Calculated properties

Crystal  Method  Remark  Electron mean free path in the a direction at 295 K, as the ρλ product over the electron-phonon resistivity [nm]  λ<sub>c</sub> at 295 K, electron mean free path from (ρλ)_c/ρ<sub>ph</sub>,c [nm]  λ<sub>e</sub> along a (current-weighted, T = 295 K) [nm]  Electron mean free path along [001], weighted by contribution to the current, at 295 K [nm]
hexagonal close-packed metallic lead  r2SCAN + Boltzmann transport  the phonons aren't converged; the lattice has imaginary phonons at 295 K in one or more functionals; the mean free path is too short for Boltzmann transport to be reliable  3.27  3.14  3.74  3.90